We ran HSE06 on the V_CH complex close to the SiO$_{2}$-on-polar-4H-SiC interface (3.8 Å into the 4H-SiC from interface 1, the Si face, (0001), of 4H-SiC against SiO2) (remark: one site in one model) and found that its net spin polarization N↑ − N↓ in charge state 0 is 1 μB, its shortest bond length of the H atom, to Si, charge state 0 is 1.470 Å, its intrinsic atomic orbital (IAO) partial charge of H in charge state 0 is -0.14 e and its Hirshfeld spin on the main spin-bearing atom, Si, q = 0 is 0.34 μB.